## BiFeO3 (space group R3m)
DFT-PBE results
mean electron mass: 2.05 m_e

## ScGaO3 (space group R3m), same cell size and shape as GaAlO3
DFT-PBEsol results
mean electron mass: 0.66 m_e

## GeSi2O6 (space group C222), at 3 GPa
DFT (r2SCAN) results
mean electron mass: 0.55 m_e

## ordered InSe0.75S0.25 (space group P3m1)
PBE+D3(BJ) results
mean electron mass: 0.09 m_e

## InSc5N6 (space group Cmmm)
DFT (r2SCAN) results
mean electron mass: 0.31 m_e

## Hf3SiO8 (space group I-42m)
DFT-PBE results
mean electron mass: 1.34 m_e

## AlIn3O6 (space group R3)
RPBE results
mean electron mass: 0.23 m_e

## Mg3ZnCd2S3Se3 (space group Cm), -1.5% uniaxial strain along [010]
GLLB-SC results
mean electron mass: 0.21 m_e

## LaLuAl2O6 (space group I-42m)
DFT-PBE results
mean electron mass: 0.76 m_e

## ordered Ba0.5Sr0.5TiO3 (space group Amm2)
PBE+U results
mean electron mass: 0.72 m_e

## InCdAlO4 (space group R3m)
DFT (r2SCAN) results
mean electron mass: 0.26 m_e

## polar orthorhombic zirconia, -1.6% uniaxial deformation along [001]
DFT-PBE results
remark: doubtful
mean electron mass: 1.38 m_e

## ordered Ta1.5Nb0.5O5 (space group Amm2), +1.5% uniaxial deformation along [100]
DFT-PBE results
mean electron mass: 0.83 m_e

## cotunnite-type strontium hydride
TPSS results
mean electron mass: 0.62 m_e

## ZrSnS4 (space group P3m1)
PBE+D3(BJ) results
mean electron mass: 0.66 m_e

## lead scandium antimonate (space group Amm2)
DFT-PBEsol results
mean electron mass: 0.52 m_e